tetragonal Ni2Pd (I4/mmm) by r²SCAN → mean atomic volume 12.1 A^3/atom